Computed values

* Mn6Nb3Si2Zr in P3m1, No. 156, double counting: fixed, bands: r2scan, kelvin: 600: r2SCAN+DMFT at 600 K with a fixed double counting, paramagnetic PM-state E_gap (DMFT) 0.0 eV, largest dynamically screened local magnetic moment along a single axis in the paramagnetic phase (DMFT) 1.02 μB, highest DMFT-calculated instantaneous local moment along the quantization axis 2.22 μB
* Cr4Pd in I4/mmm, No. 139, double counting: fixed, bands: pbesol, kelvin: 600: PBEsol+DMFT at 600 K with a fixed double counting, paramagnetic PM-state E_gap (DMFT) 0.0 eV, largest dynamically screened local magnetic moment along a single axis in the paramagnetic phase (DMFT) 2.16 μB, highest DMFT-calculated instantaneous local moment along the quantization axis 2.93 μB